Calculated properties

MACE-MPA-0 (machine-learned potential) predicts that L10 VIr (space group P4/mmm, no. 123) (+0.5% isotropic strain within the (100) plane) (remark: without LO-TO splitting) has a top zone-centre optical mode of 211 cm-1.
rVV10 predicts that SrPb2O2F2 (space group C2/m, no. 12) (remark: without LO-TO splitting) has a top zone-centre optical mode of 418 cm-1.
WC gives Cu3Ti (space group Fm-3m, no. 225) (remark: without LO-TO splitting) a top zone-centre optical mode of 280 cm-1.
DFT (LDA) predicts that NiCu4 (space group I4/m) (+2.4% biaxial strain in the (001) plane) (remark: without LO-TO splitting) has a top zone-centre optical mode of 247 cm-1.
MACE-MPA-0 (machine-learned potential) predicts that Zn3GaAlO6 (space group R3m, no. 160) (remark: without LO-TO splitting) has a top zone-centre optical mode of 658 cm-1.
r2SCAN+D3(BJ)-ATM predicts that Cs2TeO4 (cesium tellurate) (space group I-42m, no. 121) (at the lattice parameters of Rb2TeO4) (remark: without LO-TO splitting) has a top zone-centre optical mode of 819 cm-1.
DFT-PBEsol predicts that CaLa2TiO6 (space group R-3, no. 148) (remark: without LO-TO splitting) has a top zone-centre optical mode of 684 cm-1.
DFT-HSE06 predicts that NiCu2Al (space group F-43m) (remark: without LO-TO splitting) has a top zone-centre optical mode of 300 cm-1.
DFT-HSE06 predicts that Ti4RhIn (space group P4/mmm, no. 123) (remark: doubtful: it relaxed to a cell whose proportions differ from the given one's by over 8%; without LO-TO splitting) has a top zone-centre optical mode of 348 cm-1.
DFT-HSE06 predicts that ScHfN (space group P3m1) (remark: without LO-TO splitting) has a top zone-centre optical mode of 511 cm-1.
MACE-MPA-0 (machine-learned potential) gives InSb2O4Br (space group P4/mmm, no. 123) (remark: without LO-TO splitting) a top zone-centre optical mode of 540 cm-1.
PET-OMat-S (machine-learned potential) predicts that LiAu2Si (space group Fm-3m, no. 225) (remark: without LO-TO splitting) has a top zone-centre optical mode of 338 cm-1.